NaMnNpBr6 (P-31c); HSE; calculated E_gap 3.80 eV
NaI2 (C2/c); r2SCAN+rVV10; average volume of sodium atoms by Bader partitioning 10.5 Å3; average volume of iodine atoms by Bader partitioning 49.9 Å3